When Zn on Nb's site in B-Nb2O5 [C2/c] is calculated with DD-RSH-CAM, the Zn–O nearest-neighbour bond length for charge 0 is 1.97 Å, the off-center displacement of Zn (charge state 0) is 0.50 Å, the Zn–O nearest-neighbour bond length for charge -3 is 1.97 Å and the off-center displacement of Zn (charge state -3) is 0.08 Å.